Computed values

initially bare Si(111), with adatoms and rest atoms (2×2), after adsorbing 11.7 H per nm², 1.53 nm² cell by HSE06//r²SCAN+rVV10 (remark: a rebuilt layer, which a real surface needn't reach; r2SCAN+rVV10 missed its lab check on level shifts) -> valence band maximum of the slab relative to vacuum -5.17 eV, conduction band edge position of the slab vs. vacuum -3.46 eV
hydroxylated (101) face of α-cristobalite (SiO2) bearing 4.9 Q³ silanols per nm², etch step (*O)3SiCl + Cl2(g) → (*O)2SiCl2 + *OCl (Cl2 breaking the Si-O back bond), supercell cross-section 1.63 nm² by r²SCAN+rVV10 -> highest occupied level of the slab relative to the vacuum level before reaction -8.23 eV, LUMO level of the slab before the etch step (E_vac = 0) -1.58 eV, change in the slab's outward dipole per simulation cell on going from the unreacted surface to the saddle point -0.10 e Å